- acetylacetone (enol) adsorbed on bare Si(111), with adatoms and rest atoms (2×2), coverage 0.65 per nm², intact: r2SCAN+rVV10 (remark: at best metastable, as a reacted form is lower in r2SCAN+rVV10) shortest adsorbate–surface C–Si distance 2.02 Å, shortest adsorbate–surface O–Si distance 1.71 Å